Task: estimate the rev-vdW-DF2 result for Mo(C6H6)2 adsorbed on the (110) facet of Mo3Si with Si as the terminating layer.
Answer: longest Mo-C bond length within the adsorbate 2.29 Å and C-C bond length within the adsorbate 1.42 Å

Q: What does ωB97M-V/SMD//B3LYP-D4 give for the aqueous cleavage of the Si-O bond of Si(OH)-O at a corner of the prism Si6O9, on the edge between its two triangles, whose other corners bear H (a cluster model of SiO2) by HF (associative attack at 1 molar etchant, with 3 more water molecules included explicitly) (remark: this method missed its lab check)?
A: The Gibbs energy of the product complex relative to the separated reactants (25 °C) is 11.1 kJ/mol.

Task: estimate the rev-vdW-DF2 result for an AbA-BaB-stacked bilayer of Janus H-MoSTe (S-Mo-Te, bottom to top) on WSe2 (atomic planes listed from the bottom, A/B/C for anions, layers strained to share one in-plane unit cell) (remark: not checked against measurements).
Answer: valence band maximum relative to the vacuum above -3.888 eV and conduction band minimum relative to the vacuum above -3.526 eV

Task: estimate the rev-vdW-DF2 result for Si3H8 on a ScSi(010) surface terminated by both Sc and Si atoms (indexed with c < a < b) (remark: some starts fell apart, so it may be short-lived).
Answer: zero-point energy change on adsorption -0.06 eV, net Bader charge on the adsorbate -1.78 e, work function change on adsorption (one adsorbate per 1.16 nm²) 0.96 eV and highest harmonic wavenumber of the adsorbate 2096 cm-1